DFT results

1. Al₃NbPd₂ (P4/mmm), (101) slab, thickness t = 8.5 Å: r2SCAN density of states within about 0.2 eV of the Fermi energy 0.483 states/eV per atom
2. CoFePt₂ (I4/mmm), (100) slab, thickness t = 5.7 Å: PBEsol density of states within about 0.2 eV of the Fermi energy 1.218 states/eV per atom, degree of spin polarisation around EF -59.52 %, maximum spin magnetic moment on a single atom 3.249 μ_B
3. GeSbTa (P4/nmm), (100) slab, thickness t = 9.3 Å: r2SCAN density of states within about 0.2 eV of the Fermi energy 0.561 states/eV per atom
4. Au₄NiY₅ (P4/mmm): AM05 density of states within about 0.2 eV of the Fermi energy 0.657 states/eV per atom
5. CuRh₄ (I4/m), (110) slab, thickness t = 4.2 Å: HSE06 density of states within about 0.2 eV of the Fermi energy 1.191 states/eV per atom
6. Cu₂GaLaSn (P4/nmm): r2SCAN+SOC (remark: doubtful) density of states within about 0.2 eV of the Fermi energy 0.425 states/eV per atom
7. Hf₃MoRu₂ (P4/mmm), (110) slab, thickness t = 6.8 Å: PBEsol density of states within about 0.2 eV of the Fermi energy 1.234 states/eV per atom
8. Ca5Ga (P4/mmm), (110) surface, 10.6 Å film: optB88-vdW density of states within about 0.2 eV of the Fermi energy 0.995 states/eV per atom
9. C₄MoTi₃ (R-3m), (11-20) slab, thickness t = 6.1 Å: rev-vdW-DF2 density of states within about 0.2 eV of the Fermi energy 0.456 states/eV per atom
10. CoPt₃ (R-3m), (11-20) slab, thickness t = 6.8 Å: optB88-vdW density of states within about 0.2 eV of the Fermi energy 1.305 states/eV per atom, degree of spin polarisation around EF -18.36 %, maximum spin magnetic moment on a single atom 2.082 μ_B
11. Ba2YS3 (P-3m1), (10-10) surface, 14.4 Å film: r2SCAN+rVV10 density of states within about 0.2 eV of the Fermi energy 0.295 states/eV per atom
12. Al₄Co₂NiRh (R-3m), (10-10) slab, thickness t = 4.7 Å: PBEsol (remark: doubtful) density of states within about 0.2 eV of the Fermi energy 0.701 states/eV per atom, degree of spin polarisation around EF 1.51 %, maximum spin magnetic moment on a single atom 1.000 μ_B
13. Hf₆Sn₂Zn, slab model of the (10-10) surface, ~13 Å thick, indexed on the ordered crystal's axes, outermost Sn replaced by In: HSEsol (remark: doubtful: the average over energy may be far from the value at the Fermi level itself, and can even change the other way) density of states within about 0.2 eV of the Fermi energy 0.864 states/eV per atom
14. Au₂Mg₃Pt (P4/mmm), (101) slab, thickness t = 6.0 Å: BEEF-vdW density of states within about 0.2 eV of the Fermi energy 0.367 states/eV per atom
15. Co₈Fe (I4/mmm): r2SCAN density of states within about 0.2 eV of the Fermi energy 0.681 states/eV per atom, degree of spin polarisation around EF -64.07 %, maximum spin magnetic moment on a single atom 2.823 μ_B
16. FeNbNi₂ (I4/mmm), (100) slab, thickness t = 7.2 Å: PBEsol density of states within about 0.2 eV of the Fermi energy 0.976 states/eV per atom, degree of spin polarisation around EF -28.52 %, maximum spin magnetic moment on a single atom 2.794 μ_B
17. Cu₃Ge (Pm-3m), (311) slab, thickness t = 11.0 Å: r2SCAN density of states within about 0.2 eV of the Fermi energy 0.328 states/eV per atom
18. GeMoRu (P-6m2), (11-20) slab, thickness t = 8.4 Å: HSEsol+SOC density of states within about 0.2 eV of the Fermi energy 0.648 states/eV per atom
19. Co3Zn (R-3m), (11-20) surface, 3.8 Å film: PBEsol density of states within about 0.2 eV of the Fermi energy 1.157 states/eV per atom, degree of spin polarisation around EF -68.73 %, maximum spin magnetic moment on a single atom 1.887 μ_B
20. Cu₂Ga₂MgSc (P-3m1), (11-20) slab, thickness t = 4.2 Å: LDA density of states within about 0.2 eV of the Fermi energy 0.659 states/eV per atom
21. BaGe₂Mg₂ (I4/mmm), (100) slab, thickness t = 6.9 Å: rVV10 density of states within about 0.2 eV of the Fermi energy 0.532 states/eV per atom
22. Ti₄W (P2₁/m): HSE06 density of states within about 0.2 eV of the Fermi energy 0.661 states/eV per atom
23. FeIr₃Ru, slab model of the (001) surface, slab thickness of about 10 Å, surface indexed in the ordered cell: BEEF-vdW density of states within about 0.2 eV of the Fermi energy 1.150 states/eV per atom, degree of spin polarisation around EF 1.62 %, maximum spin magnetic moment on a single atom 2.243 μ_B
24. PdGa3Sn (P21/m): PBEsol density of states within about 0.2 eV of the Fermi energy 0.335 states/eV per atom, GH 22.54 GPa, isotropic Young's modulus in the Voigt–Reuss–Hill (VRH) scheme 62.01 GPa, Poisson's ratio νH in the Hill approximation 0.375, polycrystalline P-wave velocity 3.787 km/s, polycrystalline shear wave velocity 1.692 km/s